KCaBO3 (space group C2/m) | HSE06 | calculated band gap 4.8 eV
LiCaGaF6 (space group P-31c) | GW (G0W0@r2SCAN) | calculated band gap 11.8 eV
monoclinic K₂CeNpN₄ (space group #10) | HSE06 | calculated band gap 2.2 eV
CaNiSi (space group P21/c) | HSE06 | calculated band gap 0.0 eV
SrYAlSe4 (space group P21/m) | HSE06 | calculated band gap 2.0 eV
Li3PtO4 (space group P2/c) | HSE06 | calculated band gap 1.0 eV
monoclinic Cs₃Br₃F (space group #12) | HSE06 | calculated band gap 2.3 eV
rhombohedral K₂Mn₃Cl₈ (space group #166) | HSE06 | calculated band gap 4.9 eV
hexagonal moly disulfide (MoS₂) (space group #187) | HSE06 | calculated band gap 1.5 eV
monoclinic C₁₄H₆N₄O₇ (space group #4) | r2SCAN+rVV10 | calculated band gap 1.7 eV
orthorhombic Sr₄MgSi₂N₆ (space group #70) | HSE06 | calculated band gap 3.1 eV
tetragonal Sr₂Cu₄AsP₃ (space group #115) | r2SCAN | calculated band gap 0.0 eV
tetragonal CeCu₂NpO₂S₂ (space group #99) | HSE06 | calculated band gap 1.9 eV
Ba3TiTa4O15 (space group P4/mbm) | HSE06 | calculated band gap 3.6 eV
monoclinic C₃H₅CdCl₃N₂ (space group #15) | r2SCAN+rVV10 | calculated band gap 4.3 eV
Bi4Te3Se3 (space group R3m) | GW (G0W0@r2SCAN) | calculated band gap 0.7 eV